Calculated properties

1. β-Si$_3$N$_4$ (10$\bar{1}$0) surface without adsorbates, C atom (bonded to O, and to 2 N of the surface) of intact adsorbed CO, surface coverage 0.76 nm⁻²: r²SCAN on r²SCAN+rVV10 geometries (remark: a bond of the surface opens) ground-state partial charge on C from Bader analysis 1.77 e
2. bare Cu(100), C atom (bonded to 2 H and 2 C; one of 2 alike) of intact adsorbed Ru(EtCp)2, coverage 0.99 per nm²: r²SCAN on r²SCAN+rVV10 geometries (remark: partly dissociated, with a bond stretched by over 18%) ground-state partial charge on C from Bader analysis 0.11 e, Bader atomic charge q(C) in the core-hole final state, hole charge counted -1.06 e, ΔN$_{Bader}$ of the adsorbate (core-hole state minus ground state, overestimates charge transfer) 0.59, max–min spread in initial-state C 1s chemical shifts among like atoms 0.05 eV
3. ($\bar{1}$11)-oriented monoclinic HfO$_2$ with a hydroxylated surface holding 2.3 terminal OH, 2.3 bridged OH and 2.3 H$_2$O per square nanometre, C atom (bonded to 3 H and C; C-C 1.48 Å) of intact adsorbed acetylacetone (enol), surface coverage 0.76 nm⁻²: r²SCAN on r²SCAN+rVV10 geometries (remark: at best metastable, as a reacted form is lower) ground-state partial charge on C from Bader analysis 0.04 e, Bader atomic charge q(C) in the core-hole final state, hole charge counted -1.12 e, ΔN$_{Bader}$ of the adsorbate (core-hole state minus ground state, overestimates charge transfer) 0.09
4. (2×1)-reconstructed Si(100) surface with one Si–OH and one Si–H per dimer, all Si–OH on the same side of the row, C atom (in C4H12NSi; bonded to 2 H, N and C; one of 2 alike) of the adsorbed product of the step O-H* + SiH2(NEt2)2 → O-SiH2(NEt2)* + HNEt2, surface coverage 0.85 nm⁻²: r²SCAN on r²SCAN+rVV10 geometries (remark: the surface is metastable, as it has a lower form; the product may have lower forms) ground-state partial charge on C from Bader analysis 0.37 e, Bader atomic charge q(C) in the core-hole final state, hole charge counted -0.75 e, ΔN$_{Bader}$ of the adsorbate (core-hole state minus ground state, overestimates charge transfer) 0.09, max–min spread in initial-state C 1s chemical shifts among like atoms 0.11 eV